Computed values

Task: estimate the HISS result for the (100) surface plane of gadolinium ditelluride (GdTe2) (P4/nmm) (11.0-Å-thick slab).
Answer: magnetic moment per atom 2.27 Bohr magnetons per atom

Q: What does PBEsol give for the (110) surface plane of HfV2O6 (C2/m) (6.5-Å-thick slab)?
A: The magnetic moment per atom is 0.22 Bohr magnetons per atom.

Q: What does HSEsol give for Ti2WCo3Ge3 (Amm2)?
A: The magnetic moment per atom is 0.34 Bohr magnetons per atom.

Q: What does LDA give for MnAg3S4 (I-42m)?
A: The magnetic moment per atom is 0.25 Bohr magnetons per atom.

Q: What does HSE06 give for the (010) surface plane of MnFe3Co (Cm) (5.9-Å-thick slab)?
A: The magnetic moment per atom is 2.88 Bohr magnetons per atom.

Task: estimate the PBEsol+SOC result for rhombohedral holmium oxyfluoride.
Answer: magnetic moment per atom 1.29 Bohr magnetons per atom

Q: What does HSE06 give for the (100) surface plane of LaCoGeN (P4/nmm) (3.8-Å-thick slab)?
A: The magnetic moment per atom is 0.44 Bohr magnetons per atom.

Task: estimate the HSE06 result for the (100) surface plane of Mn5ZnGa2 (I4/mmm) (9.4-Å-thick slab).
Answer: magnetic moment per atom 2.28 Bohr magnetons per atom